r2SCAN predicts that charge-compensated Al-doped tetragonal ZrO2 (P42/nmc) with Al on 6.25% of cation sites and vacancies on 1.56% of O sites (clamped to the polar phase's (001) plane at 0% biaxial strain, in its own lowest orientation, one quasi-random Zr30Al2O63 cell) (remark: not checked against measurements; the tetragonal cell is distorted, and is tetragonal only on average) has a ⟨ε∞⟩ of 4.90.
transition-state theory on RPBE//r²SCAN+rVV10 gives the etch step (*Si)3Si• + CHF3(g) → (*Si)3SiF + CHF2(g) (the dangling bond taking F from CHF3) on Si(111), with one H on each top Si atom (1.15 nm² cell) (remark: r2SCAN+rVV10 missed its lab check on barriers; semilocal DFT tends to lower or remove radicals' barriers) a log10 of the forward rate per vacant site (s⁻¹) from the gas at a reactant partial pressure of 1 Torr and 25 °C of -16.4, a log10 of the forward rate per vacant site (s⁻¹) from the gas at a reactant partial pressure of 1 Torr and 250 °C of -8.0 and a log10 of the forward rate per vacant site (s⁻¹) from the gas at a reactant partial pressure of 1 Torr and 600 °C of -3.3.
r2SCAN gives a Zn atom (neighbours O at 1.95, 1.99 and 2.05 Å; H at 1.64 Å; nearest metal In at 2.87 Å; 1.64 Å from the defect) at interstitial H (charge -1; as H on metal; nearest metals Zn at 1.6 Å, In at 2.1 Å, In at 2.3 Å, Zn at 2.6 Å and Zn at 3.1 Å) in a-InZnO (In:Zn = 1:1) (remark: such values missed their lab check; a learned potential made the glass; usually not the lowest form at this charge; includes a lasting rearrangement of the glass) a ⁶⁷Zn quadrupolar coupling constant C_Q of 17.6 MHz and an EFG asymmetry parameter η of 0.78.
RPBE predicts that a missing Cu atom in the fcc Cu(210) surface (in a larger cell of 180 sites, ideal cut) (remark: not checked against measurements; this ideal face wouldn't be stable in equilibrium) has an E^f with respect to bulk of 0.01 eV.
scalar-relativistic CCSD(T) predicts that the Kr–Lu pair (neutral atoms, isolated) (lowest electronic state found, relative to the separate atoms) (remark: not checked against measurements) has an interaction energy ΔE_int at 0.6 Å of 1593.7 eV, an interaction energy ΔE_int at 0.7 Å of 888.4 eV, an interaction energy ΔE_int at 0.8 Å of 531.6 eV, an interaction energy ΔE_int at 0.9 Å of 333.3 eV, an interaction energy ΔE_int at 1 Å of 214.3 eV and an interaction energy ΔE_int at 1.1 Å of 141.4 eV.
RPBE//rev-vdW-DF2 gives the reaction Co(CH3NC(CH3)NCH2)* → Co* + CH3NC(CH3)NCH2* on Co/Si-terminated CoSi(100) precovered with 6.8 SiCl per nm² (1.17 nm² cell) (remark: this method puts whole depositions too far uphill; the layer rearranges into a higher form than its reference, and a lower one may exist; an adsorbed state may be short-lived; the layer has a lower arrangement that the search missed) a reaction energy with each species adsorbed separately of -0.08 eV.
r²SCAN + T-matrix and Boltzmann transport predicts that a substitutional Sc impurity in diamond (C) (charge +1, no free-carrier scattering) (remark: this method missed its lab check on dopants that give free carriers; rough, as its electronic state depends on the k-points) has a defect concentration giving ΔκL/κL,0 = −10% at 300 K of 1.2e+18 cm⁻³ and a defect concentration giving ΔκL/κL,0 = −50% at 300 K of 1.6e+19 cm⁻³.
transition-state theory with Eckart tunneling on ωB97M-V//ωB97X-D3(BJ) gives the gas-phase oxidative addition RhCl(CO) + N2H4 → Rh(NH2)2Cl(CO) (remark: this method missed its lab check on rates; part of the path wasn't followed, so the barrier may be higher; needs a change of spin, so may be far slower; a far lower saddle may exist; may be far slower at low pressure; another path may be far faster) a log10 of the per-collision reaction efficiency for the triplet channel at 100 °C in the high-pressure limit of -14.4, a log10 of the per-collision reaction efficiency for the triplet channel at 200 °C in the high-pressure limit of -12.2, a log10 of the per-collision reaction efficiency for the triplet channel at 300 °C in the high-pressure limit of -10.8 and a log10 of the per-collision reaction efficiency for the triplet channel at 400 °C in the high-pressure limit of -9.8.
vdW-DF2 predicts that SiMe4 adsorbed on bare Ti(0001) (coverage 0.84 per nm², intact) (remark: the same calculation in r2SCAN+rVV10 missed its lab check) has an Ead (negative values indicate attraction to the surface) of -0.33 eV.
HSE06 predicts that ferroelectric orthorhombic (Pca2_1) HfO2 with 1.56% uncompensated oxygen vacancies (per O site) (stress-free, Hf32O63 cell) (remark: not checked against measurements) has a calculated band gap (counting any defect levels) of 2.72 eV.
ωB97M-V//ωB97X-D3(BJ) predicts that the dissociation of CF2I⁻ into CFI⁻ and F in the gas phase (remark: not checked against measurements) has a ΔE_diss(0 K) of 5.11 eV.
HSE06 gives MgNi2Sn (space group Fm-3m) (remark: not checked against measurements) a Sharvin conductance per unit area through the (001) plane of 0.906 ×10¹⁵ S/m², a Sharvin conductance per unit area through the (110) plane of 0.910 ×10¹⁵ S/m², a Sharvin conductance per unit area through the (111) plane of 0.935 ×10¹⁵ S/m² and a ballistic conductance per area, mean over all planes of 0.917 ×10¹⁵ S/m².